Calculated properties

Calculations on an In atom (neighbours O at 2.08, 2.09, 2.12 and 2.23 Å; H at 1.84 Å; nearest metal Zn at 2.92 Å; 1.84 Å from the defect) at interstitial H (charge -1; as H on metal; nearest metals In at 1.8 Å, In at 1.9 Å, Zn at 2.8 Å, Zn at 3.0 Å and Zn at 3.3 Å) in amorphous InGaZnO4 of low density (5.24 g/cm³) with LAK on r2SCAN geometries (remark: such values missed their lab check, which had only other elements; a learned potential made the glass; usually not the lowest form at this charge; includes a lasting rearrangement of the glass) yield a quadrupole coupling C_Q of ¹¹⁵In of 212 MHz and a field-gradient asymmetry η of 0.87. With ωB97X-D3(BJ), we obtain for the product complex of the gas-phase ligand exchange PtF6 + AlH(CH3)2 → PtHF5 + Al(CH3)2F (triplet) a Pt-F distance (bond that the reaction breaks) of 3.97 Å, a Pt-F Mayer bond order (bond that the reaction breaks) of 0.00, a Al-H distance (bond that the reaction breaks) of 3.08 Å, a Al-H Mayer bond order (bond that the reaction breaks) of 0.00, a Pt-H distance (bond that the reaction forms) of 1.54 Å and a Pt-H Mayer bond order (bond that the reaction forms) of 0.89. Calculations on gaseous BCl2(NSi2H6) (NSi2H6: disilylamido) with PBE0-D3(BJ) yield a B-Cl distance (centre to ligand) of 1.765 Å, a B-N distance (centre to ligand) of 1.401 Å, an intrinsic atomic orbital charge on the central B of 0.24 e and a Bader charge on the central B of 2.13 e. Calculations on aqueous-phase scission of the boron–nitrogen bond in B(OH)2-NHSiH3 (a molecular model for SiBN) by the F⁻ ion (associative attack at 1 molar etchant, with 3 more water molecules included explicitly) with r2SCAN-D4/SMD//B3LYP-D4 (remark: this method missed its lab check) yield a Gibbs energy barrier at 25 °C (largest rise from the reactants or any minimum reached first) of 59.7 kJ/mol and a log10 of the Eyring rate per bond in s⁻¹ (25 °C, 1 mol/L of etchant) of 2.3. With r²SCAN, we obtain for an O atom (bonded to 2 In, 1 Ga and 1 Zn; 2.55 Å from the defect) at an O vacancy (charge +2; the missing O was bonded to 3 In and 1 Zn; nearest metals In at 2.4 Å, In at 2.5 Å, Zn at 2.7 Å, In at 2.9 Å and Zn at 3.1 Å) in amorphous indium gallium zinc oxide with an atomic ratio of In:Ga:Zn = 5:1:6 (remark: not checked against measurements; a learned potential made the glass; without the cell's charged background, about 0.2 eV higher per unit of positive charge; with the core hole its sign may differ) an initial-state O 1s binding-energy shift (relative to its element's mean in the defect-free film) of 0.50 eV and an initial-state O 1s binding-energy shift (relative to the same atom without the defect) of 0.24 eV. With ωB97M-V//r2SCAN+rVV10, we obtain for the reaction C5H7O2* + H2 → Hacac + H* at a full inhibitor layer of acetylacetone (enol) (bound by Hacac + OH* → C5H7O2* + H2O; 3.3 per nm²) on amorphous HfO2 surface bearing 6.7 OH groups per nm² (surface cell area 1.19 nm²) (remark: r2SCAN+rVV10 missed its lab check on layers' densities and losses; one patch of a glass that a learned potential made) a reaction energy (from the separated reactants to the separated products) of 2.68 eV. Calculations on O-vacancy defect in an a-In-Ga-O film composition of In:Ga = 1:2 (atomic) (independent structural model 7 with 180 atoms) with HSE (remark: a learned potential made the glass; not checked against measurements; the RPA puts such levels lower in energy) yield a transition level below conduction band (+2/0, between each charge's most stable site) of -0.20 eV. Calculations on the reaction SiH3* → SiH2* + H* (decomposition of an adsorbed fragment; the group's H moves to a surface Si atom that is three or more bonds from its site, and its Si atom bonds to a surface Si atom that is two bonds from its site) at the two atoms of one dimer (Si-SiH3 and Si-H) on otherwise bare Si(001)-(2×1) strained +1.5% in plane (2.44 nm² supercell) with transition-state theory on HSE06-D3(BJ)//r2SCAN+rVV10 (remark: r2SCAN+rVV10 missed its lab check on barriers; a bare dimer is flat rather than buckled in some state; a lower path may exist; a spin crossing wasn't calculated; on this stretched face a flat dimer may be lower) yield a log10 of the rate constant of crossing the barrier in s⁻¹ (400 °C) of 5.6, a log10 of the rate constant of crossing the barrier in s⁻¹ (600 °C) of 7.2, a log10 of the rate constant of crossing the barrier in s⁻¹ (800 °C) of 8.2 and a log10 of the rate constant of crossing the barrier in s⁻¹ (1000 °C) of 8.9. With r²SCAN, we obtain for mode I cleavage on (110) in PbS (Fm-3m) (lead and sulfur in the top layer of each fracture surface, split between planes spaced 2.11 Å apart) (remark: not checked against measurements; may depend on the slab's thickness) a relaxed work of separation (both faces together, in the 1×1 cell) of 0.773 J/m². Calculations on the reaction F(g) → F(surface) on F-covered GaN(10-10) at a coverage of 12.2 F atoms/nm², starting from the clean surface (0.99 nm² supercell) with HSE06//r2SCAN+rVV10 (remark: not checked against measurements; a rebuilt layer, which a real surface needn't reach) yield a mean reaction energy (from zero up to this coverage) of -3.93 eV. Calculations on a nearest-neighbor C(O)–N(O) pair in HfZrO4 (Pc) (orthorhombic (polar), alternately stacked (001) planes of Hf and Zr, defect charge -1, first site: O–Hf 2.12–2.24 Å (×2) and O–Zr 2.15–2.26 Å (×2), second site: O–Zr 2.04–2.16 Å (×2) and O–Hf 2.13 Å (×1)) with r²SCAN (remark: such values missed their lab check) yield an initial-state O 1s binding-energy shift from the perfect crystal (one atom 2.5 Å from the defect's centre, the lower in value of 2 sorts there) of -0.28 eV, an initial-state O 1s binding-energy shift from the perfect crystal (one atom 2.5 Å from the defect's centre, the higher in value of 2 sorts there) of -0.22 eV, an initial-state O 1s binding-energy shift from the perfect crystal (one atom 2.6 Å from the defect's centre) of -0.33 eV, an initial-state O 1s binding-energy shift from the perfect crystal (one atom 3.1 Å from the defect's centre) of -0.24 eV, an initial-state O 1s binding-energy shift from the perfect crystal (one atom 3.3 Å from the defect's centre, the lower in value of 2 sorts there) of -0.18 eV and an initial-state O 1s binding-energy shift from the perfect crystal (one atom 3.3 Å from the defect's centre, the higher in value of 2 sorts there) of 0.07 eV. With rev-vdW-DF2 on r2SCAN+rVV10 geometries, we obtain for the reaction P-O + H2O → P-OH + H-O of one molecule with one P-O bond in amorphous Si28B6P4O75 (BPSG, 3 B : 2 P : 14 Si) (for one 1.58 Å P–O bond chosen for a low-energy transition state, attacked P bonded to 4 O, leaving O bonded to 1 P and 1 Si with a bond angle of 131°) (remark: the same calculation in r2SCAN+rVV10 missed its lab check on reaction energies; the glass is a bond-switching model) a reaction energy (from the free gas and the empty glass, negative if favourable) of -0.50 eV.